Calculated properties

LDA run on Cu2PS4 in I-42m, -1.2% biaxial strain in the (001) plane finished: electronic density of states near the Fermi level (within about 0.2 eV) = 0.925 states/eV per atom
HSE06 run on Sc2 Te1 in P-3m1 finished: electronic density of states near the Fermi level (within about 0.2 eV) = 1.105 states/eV per atom, average Fermi velocity = 2.647 10⁵ m/s
r2SCAN-L run on C1 N1 Si2 Zr4 in P-3m1, on the lattice of Ti4Si2CN finished: electronic density of states near the Fermi level (within about 0.2 eV) = 0.310 states/eV per atom
PBEsol run on Co1 Pt1 Zn1 Zr1 in F-43m finished: electronic density of states near the Fermi level (within about 0.2 eV) = 0.449 states/eV per atom, average Fermi velocity = 3.970 10⁵ m/s, spin polarization near the Fermi level = 32.76 %, GH = 44.24 GPa, Hill Young's modulus EH = 122.5 GPa, elastic stiffness c11 = 203.8 GPa
AM05 run on Al1 Au1 in P2₁3, on the lattice of PtAl finished: electronic density of states near the Fermi level (within about 0.2 eV) = 0.177 states/eV per atom
r²SCAN run on Ge2 N1 Y4 in I4/mmm finished: electronic density of states near the Fermi level (within about 0.2 eV) = 0.694 states/eV per atom
HSE06 run on As1 La1 N1 Pt1 in P4/nmm finished: electronic density of states near the Fermi level (within about 0.2 eV) = 0.273 states/eV per atom, elastic stiffness c11 = 26.91 GPa, elastic stiffness c12 = 219.6 GPa, elastic stiffness c13 = 118.3 GPa, elastic stiffness c33 = 285.6 GPa, elastic stiffness c44 = 61.37 GPa
HISS run on Ba1 In1 Sr2 in I4/mmm finished: electronic density of states near the Fermi level (within about 0.2 eV) = 0.693 states/eV per atom, GH = 10.25 GPa, Hill Young's modulus EH = 25.22 GPa, elastic stiffness c11 = 31.66 GPa, elastic stiffness c12 = 5.82 GPa, elastic stiffness c13 = 11.89 GPa